Q: What does r2SCAN+rVV10 give for BaGa (space group R-3m)?
A: The reflectance at 450 nm is 44 %, the reflectance at 550 nm is 44 %, the reflectance at 633 nm is 49 % and the reflectance at 650 nm is 49 %.